Simulation summary

m-HfO₂, Ca replacing Hf next to a H interstitial, charge 0, spin 1/2, about C1 symmetry, nucleus: O with 3 Hf at 2.10 to 2.15 Å and 1 O at 2.31 Å, 2.31 Å from the atom with the most spin by PBEsol on HSE06 geometries (remark: this charge is never the stable one) -> isotropic ¹⁷O hyperfine coupling a -33.8 MHz, axial ¹⁷O hyperfine coupling b (A∥ = a + 2b) -50.6 MHz, quadrupole coupling eQVzz/h of ¹⁷O -4.90 MHz, net spin on the atom (in its Voronoi cell) 0.326 electrons